Calculated properties

Task: estimate the optB86b-vdW result for a HfSe2-supported ZrSSe layer (S-Zr-Se bottom to top) in the registry halfway between AbC AcB and AbC BaC (bottom-up stacking notation, uppercase anions, strained into a commensurate 1×1 cell) (remark: not checked against measurements).
Answer: potential step ΔV (upper minus lower vacuum) -61.0 mV

Q: What does r2SCAN on HSE06 geometries give for an Ir substitutional on Si in 4H-silicon carbide (P6_3mc) (4H polytype, charge -1, spin 1, on the hexagonal site of Si, about Cs symmetry, nucleus: C with 3 Si at 1.84 Å and 1 Ir at 2.08 Å, 2.08 Å from the atom with the most spin) (remark: the ground state is unsure; in a test radical the isotropic part was over 25% off the all-electron value)?
A: The A_iso(¹³C) is 18.1 MHz and the dipolar part of the ¹³C hyperfine interaction, (A∥ − A_iso)/2 is 5.66 MHz.

Task: estimate the DD-r2SCAN + one-dimensional multiphonon theory with HSE06 coupling result for a substitutional Al dopant complexed with a substitutional Ga dopant in diamond cubic silicon (spin state with total moment 0 μB for defect charge 0 and 1 μB for defect charge -1) (remark: from an extrapolated curve; other routes probably dominate; such values missed their lab check badly, and real capture can be far faster).
Answer: σ_p (direct multiphonon, 300 K, q = -1) 7.3e-15 cm²

Q: What does ωB97M-V//ωB97X-D3(BJ) give for gaseous SnCl4(PH3) (name: tetrachloro(phosphine)tin)?
A: The Cl 3p weight in the excess-electron MO of the fragmented anion is 48 %, the Sn 5s weight in the excess-electron MO of the fragmented anion is 36 %, the Sn 5p weight in the excess-electron MO of the fragmented anion is 11 % and the RMS radius of the excess-electron orbital in the fragmented anion is 2.3 Å.

Task: estimate the optB86b-vdW on r2SCAN geometries result for vacancy-mediated migration of Ag in RuTi (Pm-3m) (occupying the Ru lattice site, associated with a missing Ru atom) (remark: not checked against measurements).
Answer: E_b(solute–vacancy), with E_b > 0 for attraction 0.06 eV

Q: What does RPBE + harmonic transition-state theory on rescaled r2SCAN geometries and vibrations give for O interstitial migration in Nb4N3 (I4/mmm) (stable site: O in place of N, N pushed out, fastest path inside the (001) plane, 1 bar partial pressure of O2, dilute, no compound forming) (remark: not checked against measurements; the lowest interstitial has a host atom off its site, which may take a high barrier to reach; in the undisturbed crystal it would dissolve less, bind to vacancies more strongly and perhaps move faster; one saddle of the network is mostly a move of host atoms, with an assumed prefactor; a lower path may have been missed; reaching this path from the most stable site may cost more; beyond the dilute limit, so only a formal value)?
A: The base-10 logarithm of the permeability in atoms per meter per second at 100 °C is 2.4, the base-10 logarithm of the permeability in atoms per meter per second at 400 °C is 9.3 and the base-10 logarithm of the permeability in atoms per meter per second at 800 °C is 12.6.

Task: estimate the r2SCAN+rVV10 result for anatase TiO2 with 1 Lu for Ti and 1 F for O in 16 formula units (lowest arrangement found, stress-free, space group Pm) (remark: not checked against measurements).
Answer: CN_eff(Lu) 5.9, maximum Lu displacement from the ideal position 0.00 Å, maximum O displacement from the ideal position 0.30 Å and maximum F displacement from the ideal position 0.46 Å

Q: What does r2SCAN on HSE06 geometries give for a Cd substitutional on Ga complexed with a P substitutional on N in wurtzite gallium nitride (P6_3mc) (charge 0, spin 1/2, about Cs symmetry, nucleus: Ga with 4 N at 1.93 to 1.95 Å, 4.91 Å from the atom with the most spin, mean of 2 alike) (remark: the isotropic part lacks core polarization; in a test radical the isotropic part was over 25% off the all-electron value)?
A: The Fermi contact term for ⁶⁹Ga is 8.77 MHz and the axial hyperfine coupling constant b of ⁶⁹Ga (with A∥ = a + 2b) is 2.33 MHz.

Task: estimate the RPBE//rev-vdW-DF2 result for the H-elimination step cyclo[CH(SiH2)CHCHCHCH]* → cyclo[CH(SiH)CHCHCHCH]* + H* on a Ti5Si3(0001) slab with Si/Ti termination (remark: not checked against measurements; the program warned about an electronic state).
Answer: reaction energy with each species adsorbed separately -0.22 eV

Q: What does HSE06 on r2SCAN geometries give for an In atom (neighbours O at 2.04, 2.15, 2.30, 2.34 and 2.39 Å; H at 1.85 Å; nearest metal Zn at 3.03 Å; 1.85 Å from the defect) at an O vacancy holding two H (charge 0; as two H on metals; the missing O was bonded to 2 In and 1 Zn; nearest metals Zn at 2.0 Å, In at 2.1 Å, Zn at 2.9 Å, In at 3.1 Å and Zn at 3.4 Å) in amorphous mixed oxide of indium, gallium and zinc in the atomic proportions 2:1:2 (remark: such values missed their lab check, which had only other elements; a learned potential made the glass; includes a lasting rearrangement of the glass)?
A: The ¹¹⁵In NQCC (C_Q) is -410 MHz and the η (EFG) is 0.44.

Task: estimate the PBEsol ΔSCF on r2SCAN geometries result for an O atom (bonded to 2 Zr at 1.99 to 2.18 Å and 1 La at 2.19 Å; bonded to the added La; 2.6 Å into the monoclinic ZrO2(010) from the electrode's outer plane) at La on Ti's site (0.6 Å outside the electrode's outer plane) in a stack of TiN(001)/m-ZrO2(010)/TiN(001) stack with 5.5 extra O atoms per nm² (remark: atoms' shifts narrowly missed their lab check; one small model of the interface; the shift's zero is unsure by a few tenths of an eV).
Answer: BE(O 1s) − mean BE(O 1s in defect-free monoclinic ZrO2(010), 3–5.5 Å from the metal) -0.69 eV, initial-state contribution to the O 1s core-level shift relative to the average line 3 to 5.5 Å from the metal in defect-free monoclinic ZrO2(010) -0.51 eV and O 1s final-state shift relative to the mean line of defect-free monoclinic ZrO2(010) between 3 and 5.5 Å from the metal -0.18 eV

Task: estimate the r2SCAN on HSE06 geometries result for a Pd substitutional on Al in sapphire (aluminum oxide) (charge 0, spin 1/2, about C1 symmetry, nucleus: Pd with 6 O at 1.98 to 2.14 Å, part of the defect and with the most spin) (remark: transition-metal guests' couplings missed their lab check; the orbital term is left out, and may be large).
Answer: dipolar ¹⁰⁵Pd hyperfine coupling constant T (A∥ = A_iso + 2T) -36.7 MHz